Computed values

Calculations on GaAlB2N4 (Pm) (+3% biaxial strain in the (010) plane) with PET-OMat-S (machine-learned potential) yield a volume of 8.8 Å³ per atom.
With PET-OMAD-S (machine-learned potential), we obtain for TaNbN2 (Cmc21) a shear modulus (Hill average) of 195.5 GPa, a Young's modulus (Hill average) of 483.6 GPa, a Poisson's ratio (Hill average) of 0.237, a longitudinal speed of sound in a polycrystal of 6.942 km/s, a transverse speed of sound in a polycrystal of 4.076 km/s and an elastic Debye temperature of 611.5 K.